Crystal  Space group  Case  Method  Theoretical energy gap [eV]
HgZnMg₄As₄  P3m1  -4.5% uniaxial deformation along [0001]  r²SCAN  0.4
Mo₂O₂ICl₇  P1  pressure: 2 GPa  rev-vdW-DF2  0.6